Calculated properties

Task: estimate the ensemble Monte Carlo (on r2SCAN's valleys corrected by HSE06) result for Cd<sub>5</sub>I<sub>4</sub>P<sub>2</sub> (Cm, #8) (bands: hse06, direction: fastest, kelvin: 300, field: 100, length: 50).
Answer: electron v<sub>avg</sub> from x = 0 to 50 nm under an applied field of 100 kV/cm 2.31 10⁷ cm/s and Monte Carlo electron mobility along the field 350 cm²/Vs

Q: What does ensemble Monte Carlo (on r2SCAN's valleys corrected by HSE06) give for In<sub>2</sub>P<sub>2</sub>Sr (P6<sub>3</sub>/mmc, #194)?
A: The electron v<sub>avg</sub> from x = 0 to 50 nm under an applied field of 100 kV/cm is 2.08 10⁷ cm/s and the drift velocity of electrons in an electric field of 100 kV/cm is 0.76 10⁷ cm/s.

Q: What does ensemble Monte Carlo (on r2SCAN's valleys corrected by HSE06, with an input set by hand) give for ordered Cd<sub>0.5</sub>Zn<sub>0.5</sub>S (I-42d, #122) (bands: hse06, direction: fastest, kelvin: 300, field: 100, length: 50, mass: 0.124, alpha: 1.15, height: 1.48, deformation: 1.35) (remark: with an input chosen by hand)?
A: The electron v<sub>avg</sub> from x = 0 to 50 nm under an applied field of 100 kV/cm is 2.84 10⁷ cm/s and the Monte Carlo electron mobility along the field is 780 cm²/Vs.